| formula | case | functional | remark | ground-state IAO charge of Hf [e] |
|---|---|---|---|---|
| monoclinic HfO2(001) on amorphous SiO2 | Hf atom (bonded to 5 O at 1.98 to 2.26 Å and 1 Hf at 3.23 Å; 1.8 Å from the defect's centre; 1.6 Å into the monoclinic HfO2 from the interface) at an O vacancy (charge 0; 0.8 Å into the monoclinic HfO2 from the interface) in a stack | HSE | one small model of the interface | 1.24 |